DFT results

## orthorhombic Pd₁₃Zn₃ (Amm2, No. 38)
DFT-r2SCAN results
free-carrier plasma frequency: 4.26 eV
v_F,rms: 3.31 ×10⁵ m/s
product of electrical resistivity ρ and carrier mean free path λ: 10.6 ×10⁻¹⁶ Ω m²
minimum plasma energy ħω_p: 4.16 eV
plasma frequency along the direction where it is highest: 4.45 eV
ρ × λ (best axis): 9.56 ×10⁻¹⁶ Ω m²

## LaNiIr (C2/m)
DFT-r2SCAN results
free-carrier plasma frequency: 2.84 eV
v_F,rms: 3.75 ×10⁵ m/s
product of electrical resistivity ρ and carrier mean free path λ: 25.1 ×10⁻¹⁶ Ω m²
minimum plasma energy ħω_p: 1.98 eV
plasma frequency along the direction where it is highest: 3.35 eV
ρ × λ (best axis): 18.0 ×10⁻¹⁶ Ω m²

## hexagonal BaCdGe (P6₃/mmc, No. 194)
DFT-r2SCAN results
free-carrier plasma frequency: 1.03 eV
v_F,rms: 3.66 ×10⁵ m/s
product of electrical resistivity ρ and carrier mean free path λ: 196 ×10⁻¹⁶ Ω m²
minimum plasma energy ħω_p: 0.58 eV
plasma frequency along the direction where it is highest: 1.20 eV
ρ × λ (best axis): 156 ×10⁻¹⁶ Ω m²

## CeYbS3 (Cmcm)
DFT-r2SCAN results
free-carrier plasma frequency: 0.55 eV
v_F,rms: 0.37 ×10⁵ m/s
product of electrical resistivity ρ and carrier mean free path λ: 71.1 ×10⁻¹⁶ Ω m²
minimum plasma energy ħω_p: 0.26 eV
plasma frequency along the direction where it is highest: 0.83 eV
ρ × λ (best axis): 33.4 ×10⁻¹⁶ Ω m²